Simulation summary

BaCuSi2 [Pmmn]
functional: r²SCAN
reflectance (λ = 450 nm): 49 %
reflectance (λ = 550 nm): 47 %
reflectance (λ = 633 nm): 41 %
reflectance (λ = 650 nm): 40 %

Ca2La4Bi3N2 [I4/mmm]
functional: r²SCAN+rVV10
reflectance (λ = 450 nm): 40 %
reflectance (λ = 550 nm): 34 %
reflectance (λ = 633 nm): 34 %
reflectance (λ = 650 nm): 33 %